Calculations on LaBiAl2O6 (R32) (-1% biaxial strain in the (0001) plane) with MACE-MPA-0 (machine-learned potential) yield a strain energy of 2.918 meV/atom and an avg. in-plane stress (+ = tension) of -4.240 GPa.
With PET-MAD-S 1.6 (machine-learned potential), we obtain for wurtzite ZnS (P63mc) (-1% biaxial strain in the (0001) plane) a strain energy of 1.856 meV/atom and an avg. in-plane stress (+ = tension) of -1.537 GPa.
Calculations on Zn2SSe (P-4m2, #115) (biaxially strained by +2% in the (001) plane) with Stillinger-Weber (force field) yield a strain energy of 5.302 meV/atom and an avg. in-plane stress (+ = tension) of 1.960 GPa.
Calculations on Mo4SSe6Te (Pm, #6) (+4.5% uniaxial strain parallel to [010]) with PBE+D3(BJ) yield a strain energy of 18.52 meV/atom and a uniaxial stress (+ tensile, − compressive) of 6.327 GPa.